Within r2SCAN-D4//PBE0-D3(BJ), gaseous CoCl3 is found to have an energy of the broken-symmetry triplet relative to the quintet of 72.8 kJ/mol. gaseous NbCl was studied in ωB97M-V//PBE0-D3(BJ), where its energy of the broken-symmetry triplet relative to the quintet equals 57.3 kJ/mol.